HSEsol predicts that LaSeH [P-6m2] (on the lattice of LuSeH) has a calculated band gap of 2.62 eV.

PBEsol predicts that cesium hexafluorobromate(V) [R-3m] (on the lattice of CsClF6) has a calculated band gap of 3.77 eV.